DFT results

formula	symmetry	method	result
Ca5Ge2As6	#55	r²SCAN shifted to the HSE06 gap	calculated absorption edge offset above E_g 0.29 eV; threshold energy for direct absorption of 10 per micrometer 1.78 eV; α at 589 nm (direct transitions only) 16 per μm; limiting efficiency of a 0.5-micrometre-thick solar cell based on the direct absorption spectrum 10.8 %
Hf2Co	Pnma	r²SCAN	number of 5d electrons per hafnium atom in filled states 3.1; occupied Hf 5d band center relative to the Fermi level -2.13 eV; number of 3d electrons per cobalt atom in filled states 7.9; occupied Co 3d band center relative to the Fermi level -1.93 eV